Calculated properties

crystal  space group  system  method  remark  result
α-quartz SiO2  P3221  Zr on Si's site next to interstitial O, net spin 1 μB at charge -1 and 0 μB at charge -2, in a metastable form at charge -1  DD-r2SCAN  such barriers missed their lab check, and real ones can be far lower  classical electron-capture energy barrier from the crossing of the configuration-coordinate curves, initial charge -1 0.73 eV; Marcus barrier for electron capture in charge state -1 0.72 eV; E$_b$ (Marcus), hole capture, q = -2 1.75 eV
monoclinic ZrO$_2$  -  N interstitial (N$_\text{i}$), total spin moment of 0 μB in the +5 charge state and 1 μB in the +4 charge state, with a metastable structure in the +5 charge state  DFT-r2SCAN  one charge is never the lowest (negative U); an unsure charge correction; one charge would lose its carrier to a band; the carrier changes its orbital on the way; the host also self-traps holes; such barriers missed their lab check, and real ones can be far lower  classical activation energy for hole capture at charge +4, from the CC diagram 0.56 eV
zincite (ZnO)  -  Os incorporated on the Zn sublattice (OsZn), total spin moment of 2 μB in the +2 charge state and 3 μB in the +1 charge state, with a metastable structure in the +2 charge state  DFT-r2SCAN  a lower electronic state was found; the spin is unsure; such barriers missed their lab check, and real ones can be far lower  classical activation energy for hole capture at charge +1, from the CC diagram 0.02 eV
monoclinic HfO$_2$  P2$_1$/c  Lu–In defect pair (LuHf–InHf), total spin moment of 1 μB in the -1 charge state and 0 μB in the -2 charge state, with a metastable structure in the -1 charge state  DD-r2SCAN  one charge is never the lowest (negative U); the pair isn't bound at some charges; the host also self-traps holes; from an extrapolated curve; such barriers missed their lab check, and real ones can be far lower  classical activation energy for hole capture at charge -2, from the CC diagram 0.01 eV; E$_b$ (Marcus), hole capture, q = -2 0.00 eV
diamond cubic Si  -  Cl–Ge defect pair (Cl$_\text{i}$–Ge$_\text{Si}$), total magnetization (μB): 0 for q = +1, 1 for q = 0  HISS  the pair isn't bound at some charges; from an extrapolated curve; such barriers missed their lab check, and real ones can be far lower  classical electron-capture energy barrier from the crossing of the configuration-coordinate curves, initial charge +1 0.01 eV
MgO  Fm-3m  Ga on Mg's site, net spin 1 μB at charge 0 and 0 μB at charge -1  DFT-r2SCAN  one charge is never the lowest (negative U); such barriers missed their lab check, and real ones can be far lower  classical electron-capture energy barrier from the crossing of the configuration-coordinate curves, initial charge 0 0.02 eV; Marcus barrier for electron capture in charge state 0 0.02 eV; classical activation energy for hole capture at charge -1, from the CC diagram 2.37 eV; E$_b$ (Marcus), hole capture, q = -1 2.16 eV
hafnium zirconium oxide HfZrO$_4$  Pc  Rh incorporated on the Hf sublattice (RhHf), total magnetization (μB): 2 for q = +1, 1 for q = 0  DD-r2SCAN  the host also self-traps holes; from an extrapolated curve; such barriers missed their lab check, and real ones can be far lower  classical activation energy for hole capture at charge 0, from the CC diagram 0.08 eV
zinc-blende GaAs  -  vacancy–Zn defect pair (VGa–ZnGa), total magnetization (μB): 1 for q = -1, 0 for q = -2  HISS  the same atoms are lower as another defect; the spin is unsure; the pair isn't bound at some charges; from an extrapolated curve; such barriers missed their lab check, and real ones can be far lower  classical electron-capture energy barrier from the crossing of the configuration-coordinate curves, initial charge -1 0.36 eV
corundum (Al$_2$O$_3$)  -  W interstitial (W$_\text{i}$), total spin moment of 0 μB in the +6 charge state and 1 μB in the +5 charge state, with a metastable structure in the +5 charge state  DFT-r2SCAN  the same atoms are lower as another defect; one charge is never the lowest (negative U); an unsure charge correction; one charge would lose its carrier to a band; such barriers missed their lab check, and real ones can be far lower  classical activation energy for hole capture at charge +5, from the CC diagram 0.56 eV; E$_b$ (Marcus), hole capture, q = +5 0.55 eV
wurtzite GaN  -  vacancy–In defect pair (VGa–InGa), total spin moment of 2 μB in the -1 charge state and 1 μB in the -2 charge state, with a metastable structure in the -2 charge state  DFT-r2SCAN  from an extrapolated curve; such barriers missed their lab check, and real ones can be far lower  classical activation energy for hole capture at charge -2, from the CC diagram 1.05 eV
4H-SiC  -  H–Mg defect pair (H$_\text{i}$–Mg$_\text{Si}$), cubic-like Si lattice site (k), N↑ − N↓ = 2 at charge +1 and 1 at charge 0 (moments in μB), local-minimum but not lowest-energy structure at charge +1  DFT-HSE06  such barriers missed their lab check, and real ones can be far lower  classical activation energy for hole capture at charge 0, from the CC diagram 0.00 eV; E$_b$ (Marcus), hole capture, q = 0 0.00 eV
hexagonal La$_2$O$_3$  -  C incorporated on the La sublattice (CLa), total spin moment of 0 μB in the -1 charge state and 1 μB in the -2 charge state, with a metastable structure in the -1 charge state  DFT-HSE06  it has rearranged away from the named sites; one charge is never the lowest (negative U); the same atoms are lower as another defect; the host also self-traps holes; such barriers missed their lab check, and real ones can be far lower  classical activation energy for hole capture at charge -2, from the CC diagram 1.84 eV
rutile TiO$_2$  -  Cr incorporated on the Ti sublattice (CrTi), total magnetization (μB): 2 for q = 0, 3 for q = -1  HISS  depends on the cell's size; such barriers missed their lab check, and real ones can be far lower  classical electron-capture energy barrier from the crossing of the configuration-coordinate curves, initial charge 0 0.60 eV; Marcus barrier for electron capture in charge state 0 0.81 eV
beta-Si$_3$N$_4$  -  H–vacancy defect pair (H$_\text{i}$–V$_\text{N}$), N site in a shell of 3 Si, mean radius 1.73 Å, charge states +2 and +1 with net moments of 0 μB and 1 μB respectively  DD-r2SCAN  one charge is never the lowest (negative U); such barriers missed their lab check, and real ones can be far lower  classical activation energy for hole capture at charge +1, from the CC diagram 0.32 eV; E$_b$ (Marcus), hole capture, q = +1 0.35 eV
tetragonal rutile SnO$_2$  -  Ru incorporated on the Sn sublattice (RuSn), total magnetization (μB): 3 for q = +1, 2 for q = 0  DFT-r2SCAN  such barriers missed their lab check, and real ones can be far lower  classical electron-capture energy barrier from the crossing of the configuration-coordinate curves, initial charge +1 0.04 eV; Marcus barrier for electron capture in charge state +1 0.05 eV; classical activation energy for hole capture at charge 0, from the CC diagram 0.02 eV; E$_b$ (Marcus), hole capture, q = 0 0.02 eV
3C-GaP  -  Pt incorporated on the Ga sublattice (PtGa), total magnetization (μB): 0 for q = -1, 1 for q = -2  DFT-r2SCAN  the spin is unsure; a lower electronic state was found; the carrier changes its orbital on the way; such barriers missed their lab check, and real ones can be far lower  classical electron-capture energy barrier from the crossing of the configuration-coordinate curves, initial charge -1 0.38 eV; Marcus barrier for electron capture in charge state -1 0.19 eV